DFT results

Tl2Te3 (space group C2/c), (010) surface, 6.5 Å film by HSE06 => electron affinity χ 3.66 eV